ordered ZnS0.8Se0.2 in #8
functional: DFT (PBEsol)
hole effective mass m_h* harmonically averaged over directions: 0.351 m_e

Mg2Si2P3Bi in #5
functional: GW (G0W0@LDA)
calculated band-gap energy: 1.31 eV

ordered Sn0.5Ge0.25Si0.25 in #5
functional: HSEsol
calculated band-gap energy: 0.37 eV

Cs2MnCl5Br in I4mm
functional: r2SCAN0
mean atomic volume: 30.9 A^3/atom

Ni2PtAg3Bi6 in #148, biaxially strained by -0.5% in the (0001) plane
functional: WC
density of states within about 0.4 eV of the Fermi energy: 0.403 states/eV per atom

GaAl2As3 in #21
functional: DFT (PBEsol)
remark: doubtful
electron band mass: 0.11 m_e

AlCoMoNi in #47
functional: PBEsol+DMFT
max. long-lived d moment (PM state): 0.517 Bohr magnetons
largest instantaneous d-shell moment m_inst: 1.783 Bohr magnetons
mass enhancement m*/m: 1.575

WPt5 in #189, +2% uniaxial deformation along [1-100]
functional: DFT (PBEsol)
remark: without LO-TO splitting
highest phonon wavenumber at q = 0 (without LO–TO splitting): 189 cm-1